When defect complex of an oxygen vacancy and an added hydrogen atom near the a-HfO$_2$/a-SiO$_2$ heterointerface (model 2) (z = 0.3 Å into amorphous HfO$_2$, with z = 0 at interface 1) is calculated with TASK (remark: one site in one model; shallow levels aren't counted; the passivant doesn't stay bonded at the defect), the most stable defect charge state with the Fermi energy at the amorphous HfO$_2$ valence-band edge is 3 e and the equilibrium charge state at E$_F$ = E$_C$ in a-HfO$_2$ is -1 e.
We ran LAK on r2SCAN geometries on an O atom (bonded to 2 In and 2 Ga; 3.32 Å from the defect) at interstitial H (charge +1; as a hydroxyl; nearest metals Ga at 2.3 Å, In at 2.7 Å, Ga at 3.1 Å, In at 3.3 Å and Ga at 3.3 Å) in amorphous indium gallium oxide with an atomic In:Ga ratio of 1:2 (remark: such values missed their lab check; a learned potential made the glass) and found that its electric quadrupole coupling constant C_Q of the O-17 nucleus is 1.40 MHz.
We ran HSE06 on an O atom (bonded to 3 In at 2.06 to 2.33 Å; 2.1 Å from the defect's centre; 2.5 Å into the amorphous InGaZn4O7 from the interface) at an O vacancy (charge +2; 1.4 Å into the amorphous InGaZn4O7 from the interface) in a stack of amorphous Al2O3 on amorphous InGaZn4O7 (remark: one small model of the interface) and found that its q$_{IAO}$(O) in the ground state is -0.86 e.
We ran rev-vdW-DF2 on SiH$_3$CH$_3$ on CoSi$_2$(111), Si-terminated, precovered with iPr-amd (1.3 nm⁻²) (1.49 nm² cell, iPr-amd: N,N'-diisopropylacetamidinate) and found that its C–H bond distance in the adsorbate is 1.10 angstrom, its C–Si bond distance in the adsorbate is 1.88 angstrom and its max. Si-H bond length (adsorbate) is 1.50 angstrom.
When the reaction SiH2I* → SiH2* + I* on Si-terminated Mo5Si3(110) is calculated with RPBE//rev-vdW-DF2, the transition-state energy relative to the adsorbed reactant is 0.54 eV.
When Au on Zn's site in MgZn3Se4 (P-43m) (an ordered alloy) is calculated with DD-RSH-CAM (remark: spin-orbit coupling matters here, and is left out; less sure for a partly filled d or f shell; a lower state may be missing; this method missed its lab check), the trap level E$_t$ − E$_v$ (+/0) is 0.42 eV, the trap depth E$_c$ − E$_t$ (+/0) is 2.95 eV, the trap level E$_t$ − E$_v$ (0/-) is 1.14 eV and the trap depth E$_c$ − E$_t$ (0/-) is 2.23 eV.
We ran HSE06 on a C–C defect pair (C$_{\mathrm{N}}$–C$_{\mathrm{N}}$) in h-boron nitride (P6$_3$/mmc) (at the measured lattice, charge +1, spin 1/2, about C2v symmetry, nucleus: B with 2 N at 1.42 to 1.43 Å and 1 C at 1.52 Å, 1.52 Å from the atom with the most spin, mean of 2 alike) (remark: in a test radical the isotropic part was over 25% off the all-electron value) and found that its smallest-magnitude principal value of the ¹¹B hyperfine tensor is -6.98 MHz, its ¹¹B principal hyperfine component A$_2$ (intermediate in magnitude) is -7.20 MHz, its largest-magnitude principal value of A(¹¹B) is -9.97 MHz and its core contribution to A$_{iso}$(¹¹B) is -0.29 MHz.
When Ti on Zr's site next to interstitial O in monoclinic ZrO2 (P21/c) (charge -1, spin 1/2, about C1 symmetry) is calculated with HSE06 (remark: this charge is never the stable one), the total oxygen spin population is 1.04 electrons, the total titanium spin population is 0.00 electrons and the total zirconium spin population is -0.04 electrons.